At the transition-state theory on r2SCAN+rVV10 level, the reaction C3H9Si* + HNMe2 → C5H15NSi + H* (HNMe2 = dimethylamine) at a full inhibitor layer of (dimethylamino)trimethylsilane (bound by SiMe3(NMe2) + H* → SiC3H9* + C2H7N; 0.7 per nm²) on SiOCH, modeled as methylated amorphous SiO$_{2}$ with 2.8 Si-CH$_{3}$ and 1.4 OH per nm² (1.45 nm² surface unit cell, gas-phase pressure of 10 Pa) (remark: this method missed its lab check on layers' densities and losses; a higher saddle may lie on the way; one patch of a glass that a learned potential made; the slab may have a lower form) shows a log10(r$_{net}$ / s⁻¹) per site at 150 °C, competing reactions neglected of -10.5, a log10(r$_{net}$ / s⁻¹) per site at 250 °C, competing reactions neglected of -8.7, a log10(r$_{net}$ / s⁻¹) per site at 350 °C, competing reactions neglected of -7.4 and a log10(r$_{net}$ / s⁻¹) per site at 450 °C, competing reactions neglected of -6.5.
At the transition-state theory on r2SCAN+rVV10 level, the reaction [C6H6N]* + Hf(MeCp)2Me2 → Me* + [C6H6N]Hf(MeCp)2Me (Hf(MeCp)2Me2 = dimethylbis(methylcyclopentadienyl)hafnium) at a full inhibitor layer of aniline (bound by aniline → C6H6N* + ½ H2; 5.4 per nm²), less one molecule per cell, on Cu(111) (clean surface) (1.48 nm² surface unit cell, gas-phase pressure of 10 Pa) (remark: not checked against measurements; a higher saddle may lie on the way; a lower path may exist; a surface atom is drawn up, over an unknown barrier; an inhibitor lifts off the surface, over an unknown barrier; an unconfirmed saddle; with estimated vibrations) shows a log10(r$_{net}$ / s⁻¹) per site at 150 °C, competing reactions neglected of -26.9, a log10(r$_{net}$ / s⁻¹) per site at 250 °C, competing reactions neglected of -22.2 and a log10(r$_{net}$ / s⁻¹) per site at 350 °C, competing reactions neglected of -19.0.
At the transition-state theory on rev-vdW-DF2//r2SCAN+rVV10 level, the reaction MoOCl4 → MoOCl3* + Cl* at a full inhibitor layer of aniline (bound by aniline → C6H6N* + ½ H2; 2.7 per nm²), less one molecule per cell, on W(110) (clean surface) (1.48 nm² surface unit cell, gas-phase pressure of 10 Pa) (remark: not checked against measurements; from a constrained structure, not a true saddle; its electronic state is in doubt; the product can fall back, so it assumes a further step that takes 1 s; with estimated vibrations) shows a log10(r$_{net}$ / s⁻¹) per site at 250 °C, competing reactions neglected of -0.5, a log10(r$_{net}$ / s⁻¹) per site at 400 °C, competing reactions neglected of -0.4 and a log10(r$_{net}$ / s⁻¹) per site at 550 °C, competing reactions neglected of -0.3.
At the transition-state theory on rev-vdW-DF2//r2SCAN+rVV10 level, the reaction Ru(tmm)(CO)3 → C7H5O3Ru* + H* (by C-H scission; Ru(tmm)(CO)3 = tricarbonyl(trimethylenemethane)ruthenium) at a full inhibitor layer of 1-hexene (bound by BuCHCH2 → C6H11* + ½ H2; 4.4 per nm²) on Ru(0001) (clean surface) (1.57 nm² surface unit cell, gas-phase pressure of 10 Pa) (remark: not checked against measurements; an unconfirmed saddle; assumes that the H is carried off; the inhibitors move aside, over an unknown barrier; with estimated vibrations) shows a log10(r$_{net}$ / s⁻¹) per site at 150 °C, competing reactions neglected of -22.5, a log10(r$_{net}$ / s⁻¹) per site at 250 °C, competing reactions neglected of -18.4 and a log10(r$_{net}$ / s⁻¹) per site at 350 °C, competing reactions neglected of -15.6.
At the transition-state theory on optB88-vdW//r2SCAN+rVV10 level, the reaction Ru(C5H5)(CO)2* + H2 → RuH(CO)2* + CpH on β-Si3N4(0001) with 6.0 OH and 6.0 NH per nm², carrying the product of O-H* + RuCpEt(CO)2 → O-Ru(C5H5)(CO)2* + C2H6 (1.50 nm² surface unit cell, gas-phase pressure of 10 Pa) (remark: not checked against measurements; a lower path may exist; the slab has a lower form; with estimated vibrations) shows a log10(r$_{net}$ / s⁻¹) per site at 150 °C, competing reactions neglected of -18.5, a log10(r$_{net}$ / s⁻¹) per site at 250 °C, competing reactions neglected of -14.3, a log10(r$_{net}$ / s⁻¹) per site at 350 °C, competing reactions neglected of -11.4 and a log10(r$_{net}$ / s⁻¹) per site at 450 °C, competing reactions neglected of -9.3.
According to transition-state theory on rev-vdW-DF2//r2SCAN+rVV10, the reaction O-H* + MoOCl4 → O-MoCl4(OH)* on hydroxylated rutile SnO2(110), with 4.7 terminal OH and 4.7 bridging OH per nm² (1.29 nm² cell, gas at 10 Pa) (remark: this method missed its lab check on sticking probabilities; a lower, reacted state exists; includes a surface proton's move; other bonds change too; sensitive to the slab's thickness; the product can fall back, so it assumes a further step that takes 1 s; the saddle may be that of another motion; with estimated vibrations) has a log10(r$_{net}$ / s⁻¹) per site at 150 °C, competing reactions neglected of -10.6, a log10(r$_{net}$ / s⁻¹) per site at 250 °C, competing reactions neglected of -11.2, a log10(r$_{net}$ / s⁻¹) per site at 350 °C, competing reactions neglected of -11.6 and a log10(r$_{net}$ / s⁻¹) per site at 450 °C, competing reactions neglected of -11.9.
According to transition-state theory on r2SCAN+rVV10, the reaction Ru(EtCp)(NC4H4) → C11H12NRu* + H* (by C-H scission, with the H going to the surface's N; Ru(EtCp)(NC4H4) = (ethylcyclopentadienyl)(pyrrolyl)ruthenium) on bare TiN(100) (1.16 nm² cell, gas at 10 Pa) (remark: this method missed its lab check on sticking probabilities; a lower, reacted state exists; crowded by its periodic images; the product can fall back, so it assumes a further step that takes 1 s; with estimated vibrations) has a log10(r$_{net}$ / s⁻¹) per site at 150 °C, competing reactions neglected of -7.7, a log10(r$_{net}$ / s⁻¹) per site at 250 °C, competing reactions neglected of -6.3, a log10(r$_{net}$ / s⁻¹) per site at 350 °C, competing reactions neglected of -6.8 and a log10(r$_{net}$ / s⁻¹) per site at 450 °C, competing reactions neglected of -7.7.
According to transition-state theory on rev-vdW-DF2//r2SCAN+rVV10, the reaction O-[C3H9Si]* + MoO2Cl2 → O-MoOCl2(O[C3H9Si])* at a full inhibitor layer of (dimethylamino)trimethylsilane (bound by SiMe3(NMe2) + H* → SiC3H9* + C2H7N; 3.1 per nm²), less one molecule per cell, on hydroxylated monoclinic HfO2(-111), with 2.3 terminal OH and 2.3 bridging OH per nm² (1.31 nm² cell, gas at 10 Pa) (remark: not checked against measurements; a higher saddle may lie on the way; the product can fall back, so it assumes a further step that takes 1 s; the reference layer relaxed to a lower form; with estimated vibrations) has a log10(r$_{net}$ / s⁻¹) per site at 250 °C, competing reactions neglected of 1.4, a log10(r$_{net}$ / s⁻¹) per site at 400 °C, competing reactions neglected of -1.3 and a log10(r$_{net}$ / s⁻¹) per site at 550 °C, competing reactions neglected of -3.4.
According to transition-state theory on rev-vdW-DF2//r2SCAN+rVV10, the reaction HfCl4 → HfCl3* + Cl* at a full inhibitor layer of 3-hexyne (bound by hexyne + H* → C6H11*; 2.8 per nm²) on wz-CoO(0001) with 5.7 bridging OH nm⁻², as a model of the native oxide on cobalt (1.40 nm² surface unit cell, gas-phase pressure of 10 Pa) (remark: not checked against measurements; from a constrained structure, not a true saddle; in the adsorbed product the ligand only bridges to the surface; the product can fall back, so it assumes a further step that takes 1 s; the top may be a constrained point on the way into the layer; the top of the way in, as none of the reaction's own was located; this method nearly closes the oxide's gap; with estimated vibrations) has a log10(r$_{net}$ / s⁻¹) per site at 150 °C, competing reactions neglected of -8.8, a log10(r$_{net}$ / s⁻¹) per site at 250 °C, competing reactions neglected of -9.6 and a log10(r$_{net}$ / s⁻¹) per site at 350 °C, competing reactions neglected of -10.1.
According to transition-state theory on rev-vdW-DF2//r2SCAN+rVV10, the reaction HfCl4 → HfCl3* + Cl* at a full inhibitor layer of aniline (bound by aniline → aniline*; 1.3 per nm²) on Ir(111) (clean surface) (1.59 nm² surface unit cell, gas-phase pressure of 10 Pa) (remark: not checked against measurements; the product can fall back, so it assumes a further step that takes 1 s; with estimated vibrations) has a log10(r$_{net}$ / s⁻¹) per site at 150 °C, competing reactions neglected of 0.3, a log10(r$_{net}$ / s⁻¹) per site at 250 °C, competing reactions neglected of 0.4 and a log10(r$_{net}$ / s⁻¹) per site at 350 °C, competing reactions neglected of 0.4.
At the transition-state theory on rev-vdW-DF2//r2SCAN+rVV10 level, the reaction RuO4 → RuO3* + O* (opening one of the surface's Si-Si bonds, with one of its O inserted into a bond of the surface) on Si(100)-(2×1), with one Cl on each dimer atom (1.18 nm² cell, gas at 10 Pa) (remark: this method missed its lab check on sticking probabilities; a higher saddle may lie on the way; a lower, reacted state exists; a structure isn't fully relaxed; other bonds change too; the product isn't quite the equation's) shows a log10(r$_{net}$ / s⁻¹) per site at 150 °C, competing reactions neglected of 4.3, a log10(r$_{net}$ / s⁻¹) per site at 250 °C, competing reactions neglected of 4.3, a log10(r$_{net}$ / s⁻¹) per site at 350 °C, competing reactions neglected of 4.2 and a log10(r$_{net}$ / s⁻¹) per site at 450 °C, competing reactions neglected of 4.2.
At the transition-state theory on rev-vdW-DF2//r2SCAN+rVV10 level, the reaction C4H9S* + H2 → BuSH + H* at a full inhibitor layer of butanethiol (bound by BuSH → C4H9S* + H*; 5.1 per nm²) on bare C54-TiSi2(001) (1.57 nm² cell, gas at 10 Pa) (remark: r2SCAN+rVV10 missed its lab check on layers' densities and losses; a higher saddle may lie on the way; the loss may only thin the layer; the slab has a lower form) shows a log10(r$_{net}$ / s⁻¹) per site at 150 °C, competing reactions neglected of -13.5, a log10(r$_{net}$ / s⁻¹) per site at 250 °C, competing reactions neglected of -9.3, a log10(r$_{net}$ / s⁻¹) per site at 350 °C, competing reactions neglected of -6.5 and a log10(r$_{net}$ / s⁻¹) per site at 450 °C, competing reactions neglected of -4.5.
At the transition-state theory on r2SCAN+rVV10 level, the reaction Ru(EtCp)2 → Ru(EtCp)* + EtCp* (with further changes of bonds, opening one of the surface's Si-Ge bonds; Ru(EtCp)2 = bis(ethylcyclopentadienyl)ruthenium) on Si$_{0.5}$Ge$_{0.5}$(100) with Si–Ge dimers each carrying OH on the Si and H on the Ge, the OH alternating sides along the row (1.22 nm² surface unit cell, gas-phase pressure of 10 Pa) (remark: this method missed its lab check on sticking probabilities; a higher saddle may lie on the way; crowded by its periodic images; one random arrangement of the alloy; other bonds change too; the product can fall back, so it assumes a further step that takes 1 s; with estimated vibrations) shows a log10(r$_{net}$ / s⁻¹) per site at 150 °C, competing reactions neglected of -31.2, a log10(r$_{net}$ / s⁻¹) per site at 250 °C, competing reactions neglected of -25.4, a log10(r$_{net}$ / s⁻¹) per site at 350 °C, competing reactions neglected of -22.3 and a log10(r$_{net}$ / s⁻¹) per site at 450 °C, competing reactions neglected of -21.0.
According to transition-state theory on optB88-vdW//r2SCAN+rVV10, the reaction Hf(NMe2)4 → C8H23HfN4* + H* (by C-H scission; Hf(NMe2)4 = tetrakis(dimethylamido)hafnium) at a full inhibitor layer of aniline (bound by aniline → C6H6N* + H*; 3.6 per nm²) on unpassivated (111)-oriented CoSi$_{2}$ with a terminal Si-Co-Si trilayer (1.10 nm² surface unit cell, gas-phase pressure of 10 Pa) (remark: not checked against measurements; from a constrained structure, not a true saddle; the final products' energy is unknown; with estimated vibrations) has a log10(r$_{net}$ / s⁻¹) per site at 150 °C, competing reactions neglected of -45.3, a log10(r$_{net}$ / s⁻¹) per site at 250 °C, competing reactions neglected of -38.4 and a log10(r$_{net}$ / s⁻¹) per site at 350 °C, competing reactions neglected of -33.6.
At the transition-state theory on optB88-vdW//r2SCAN+rVV10 level, the reaction O-H* + Ti(NMe2)4 → O-Ti(NMe2)3* + HNMe2 (Ti(NMe2)4 = tetrakis(dimethylamido)titanium) on model Ru native oxide: disordered RuO$_{2}$ overlayer on Ru(0001), 3.8 OH per nm² (1.57 nm² surface unit cell, gas-phase pressure of 10 Pa) (remark: r2SCAN+rVV10 missed its lab check on sticking probabilities; a structure isn't fully relaxed; includes a change of the surface's moments; includes a rearrangement of the surface; its electronic state is in doubt; one patch of a glass that a learned potential made) shows a log10(r$_{net}$ / s⁻¹) per site at 150 °C, competing reactions neglected of 4.2, a log10(r$_{net}$ / s⁻¹) per site at 250 °C, competing reactions neglected of 4.2, a log10(r$_{net}$ / s⁻¹) per site at 350 °C, competing reactions neglected of 4.1 and a log10(r$_{net}$ / s⁻¹) per site at 450 °C, competing reactions neglected of 4.1.
At the transition-state theory on r2SCAN+rVV10 level, the reaction Ge-H* + MoCl5 → Ge-Cl* + MoHCl4 on Ge(100)-(2×1), with one H on each dimer atom (1.28 nm² cell, gas at 10 Pa) (remark: this method missed its lab check on sticking probabilities; a lower path may exist; an electron probably moves on adsorption; with estimated vibrations) shows a log10(r$_{net}$ / s⁻¹) per site at 150 °C, competing reactions neglected of 1.3, a log10(r$_{net}$ / s⁻¹) per site at 250 °C, competing reactions neglected of 0.9, a log10(r$_{net}$ / s⁻¹) per site at 350 °C, competing reactions neglected of 0.6 and a log10(r$_{net}$ / s⁻¹) per site at 450 °C, competing reactions neglected of 0.5.